First-principles data

the wet-etch reaction in which aqueous OH⁻ breaks the Ge-Ge bond of germanium modeled as a GeH2(GeH3)-GeH3 cluster (adduct-free direct pathway, 1 M etchant, 2 added explicit waters) was studied in PBE0-D3(BJ)/SMD//B3LYP-D4 (remark: this method missed its lab check), where its ΔG(separated reactants → reactant complex) at 25 °C equals 27.4 kJ/mol, its ΔG(INT) relative to isolated reactants (bond cleaved, new group on central atom, T = 25 °C) equals 73.8 kJ/mol, its Gibbs free energy of the second transition state (H transfer) relative to the separated reactants at 25 °C equals 94.1 kJ/mol and its product-complex free energy at 25 °C, referenced to the free reactants equals 47.7 kJ/mol.